DFT results

Compound, System, Functional, Remark, Nuclear quadrupole coupling constant of ¹¹B [MHz], η_EFG
zinc-blende BN, "Cu on B's site, charge +1, spin 3/2, about Td symmetry, nucleus: B with 4 N at 1.54 to 1.57 Å, 2.61 Å from the atom with the most spin, mean of 12 alike", HSE06, "the sign means little, as η is near 1", -0.27, 0.97